With r2SCAN meta-GGA, we obtain for Ta<sub>3</sub>PdAg (No. 107) a plasma frequency of 4.24 eV, a Fermi velocity v<sub>F</sub> (rms) of 4.75 ×10⁵ m/s, a ρλ of 13.7 ×10⁻¹⁶ Ω m², a smallest intraband plasma frequency of 2.65 eV, a maximum plasma frequency of 4.85 eV and a figure of merit ρλ along the optimal transport axis of 10.5 ×10⁻¹⁶ Ω m².
With r2SCAN+rVV10, we obtain for Bi3P (R3m) a bandwidth of hyperbolic dispersion of 0.00 eV and a mean imaginary part of the interband dielectric function from 800 to 2500 nm of 62.
With r2SCAN meta-GGA, we obtain for Mg<sub>3</sub>PdGa<sub>3</sub>Si<sub>2</sub> (No. 189) an ε<sub>2</sub> at 3 eV excluding the intraband (Drude) term of 27 and an ε<sub>2</sub> at 5 eV excluding the intraband (Drude) term of 6.1.
With r2SCAN+rVV10, we obtain for Y<sub>4</sub>Te<sub>3</sub>S (No. 65) an electric field gradient V<sub>zz</sub> at S of -0.86 ×10²¹ V/m², an EFG asymmetry (S) of 0.41, an absolute value of eQV_zz/h at the sulfur nucleus of 1.44 MHz and a position of the highest-frequency peak in the sulfur NQR spectrum of 0.741 MHz.
Calculations on Sc<sub>3</sub>PdCu<sub>8</sub> (No. 156) with r2SCAN meta-GGA yield a density of states at the Fermi level of 0.62 per eV per atom.
With r2SCAN meta-GGA, we obtain for Li<sub>2</sub>NpTiS<sub>4</sub> (No. 10) a formation energy per atom of -1.7 eV/atom.
Calculations on Mg2Ni5ZnB2 (P4/mbm, #127) with r2SCAN meta-GGA yield a density of states at the Fermi level of 0.42 per eV per atom.
Calculations on SrBPO<sub>5</sub> (No. 152) with r2SCAN meta-GGA yield an electron occupation of the 2p subshell per boron atom of 1.1, an occupied B 2p band center relative to the valence band maximum of -6.49 eV, an electron occupation of the 3p subshell per phosphorus atom of 1.1, an occupied P 3p band center relative to the valence band maximum of -5.50 eV, an electron occupation of the 2p subshell per oxygen atom of 5.0 and an occupied O 2p band center relative to the valence band maximum of -3.30 eV.